DFT results

compound & symmetry & system & method & remark & result & expt. \\
\hline
LaRuSi & P4/nmm & neutral Si interstitial, 24-atom cell & DFT (PBE) & - & greatest distance moved by any host atom 0.523 Å & - \\
BN & P-6m2 & sheet, 1 layer & rev-vdW-DF2 & - & energy of cleavage 0.35 J/m2 & - \\
Zr$_{2}$HfSe$_{5}$Te & #8 & - & PBE+D3(BJ) & - & heat of formation -1.26 eV per atom & - \\
Cd2SSe & P3m1 & - & DFT (PBEsol) & - & volume 26.5 Å3/atom & - \\
Sn2S3Se & Ima2 & P substituting for Se, 1 in 4 & DFT (PBEsol) & - & unit cell dimension a 7.432 Å; cell length b 10.53 Å; cell parameter along the c axis 7.270 Å; average distance from the dopant site to its 3 nearest neighbors 2.604 Å; lattice volume change on a per-atom basis -1.054 % & - \\
Nb$_{2}$LiNaO$_{6}$ & #146 & Cl on the O site (site 1 of 2), 1 in 24 & DFT (PBE) & - & total spin magnetic moment of the cell 1 μB; highest spin magnetic moment among all atomic sites 0.373 μB & - \\
VScSi$_{2}$S$_{2}$ & #99 & Ti on the vanadium site, 1 in 4 & DFT (PBEsol) & doubtful: it includes the strain energy of another functional's geometry & substitutional energy -1.46 eV & - \\
fluorite-type CoSi2 & Fm-3m & neutral Co interstitial, 24-atom cell & DFT (PBEsol) & - & greatest distance moved by any host atom 0.093 Å & - \\
NiCoSi$_{4}$ & #166 & In on the Si site (10-fold site), 1 in 16 & DFT (PBEsol) & - & electronic density of states near the Fermi level (within about 0.4 eV) 0.247 states/eV per atom & - \\
PtTiSe$_{2}$Te$_{2}$ & #8 & 2D sheet, 2 layers & rev-vdW-DF2 & doubtful & electron work function 4.92 eV & - \\
(100) hafnium(IV) oxide surface & #12 & 18.9 Å film & DFT (PBE) & - & γ$_{surf}$ 1.58 J/m2 & - \\
(001) FeSi-type rhodium monosilicide surface & - & 9.4 Å film & HSE06 hybrid DFT & - & electron work function 4.70 eV & - \\
(11$\bar{2}$0) Ga$_{3}$PAs$_{2}$ surface & #156 & 7.9 Å film & r2SCAN+D3(BJ) & - & ionization potential (IP) 5.36 eV & - \\
Sc2Sb2SeTe5 & Cm & (010) surface, 6.0 Å film & HSE06 hybrid DFT & - & ionization potential (IP) 5.29 eV & - \\
(110) TiGeSi surface & #22 & 4.3 Å film & RPBE & doubtful & electron work function 3.80 eV & - \\
(110) Pb$_{5}$Se$_{4}$Te surface & #12 & 8.2 Å film & WC & doubtful: it includes the strain energy of another functional's geometry & γ$_{surf}$ 0.48 J/m2 & - \\
KCl & - & (110) film, about 8 Å thick, with Na for the outermost K & HSE06 hybrid DFT & - & calculated smallest direct gap 4.597 eV & - \\
(11$\bar{2}$0) Ga$_{4}$InAs$_{5}$ surface & #160 & 8.1 Å film & HSEsol & - & electron affinity 3.81 eV & - \\
(110) Al$_{2}$CuCo surface & #123 & 8.0 Å film & DFT (PBEsol) & - & mean nearest-neighbor separation 2.430 Å; vertical distance between the film's topmost and bottommost nuclei 6.228 Å; smallest interatomic separation 2.347 Å & - \\
Tl4In4I3ClBr4 & I4mm & - & DFT (PBE) & - & m$_{e}$* 0.20 m₀ & - \\
MnFe2Ni3 & P2/m & - & DFT (PBEsol) & - & electronic density of states near the Fermi level (within about 0.2 eV) 1.013 states/eV per atom; spin polarization ratio near the Fermi energy 20.79 %; highest spin magnetic moment among all atomic sites 2.451 μB & - \\
FeCo & #166 & - & r2SCAN+rVV10 & - & highest spin magnetic moment among all atomic sites 3.045 μB & Fe0.5Co0.5 (alloy): ordered moment = 2.9 μB (for Fe, neutron diffraction) \\
(010) GeSi$_{2}$ surface & #44 & 11.7 Å film, hydrogen-capped & r2SCAN meta-GGA & - & ionization potential (IP) 4.68 eV & - \\
(110) B2 MgAu surface & - & 4.6 Å film & DFT (PBEsol) & - & mean nearest-neighbor separation 2.779 Å; vertical distance between the film's topmost and bottommost nuclei 2.459 Å; smallest interatomic separation 2.779 Å & - \\